otherwise H-covered Si(110), band of the Si-H stretch of SiH bonded to three Si (one mode per cell) at the reacting site after the step Si2H5* → SiH* + SiH4(g) (at two bonded surface atoms (Si-Si2H5 and Si-H)), 1.3 nm² cell / GGA-PBEsol (remark: the product may have lower forms) / ⟨d⟩ of the stretching bonds 1.503 Å